DFT results

α-AlF3 (R-3c), S on F's site | r2SCAN meta-GGA (remark: this charge state isn't settled) | distance between S and its nearest neighbor F in the +5 charge state 1.51 angstrom | sulfur displacement from the lattice site in the +5 charge state 0.89 angstrom | distance between S and its nearest neighbor F in the +4 charge state 1.55 angstrom | sulfur displacement from the lattice site in the +4 charge state 1.45 angstrom | distance between S and its nearest neighbor F in the +2 charge state 1.75 angstrom | sulfur displacement from the lattice site in the +2 charge state 1.25 angstrom
fluorite calcium fluoride, S replacing F (S(F)) | DD-RSH-CAM | distance between S and its nearest neighbor F in the +5 charge state 1.55 angstrom | sulfur displacement from the lattice site in the +5 charge state 1.88 angstrom | distance between S and its nearest neighbor F in the +3 charge state 1.65 angstrom | sulfur displacement from the lattice site in the +3 charge state 1.82 angstrom | distance between S and its nearest neighbor F in the +1 charge state 1.72 angstrom | sulfur displacement from the lattice site in the +1 charge state 0.07 angstrom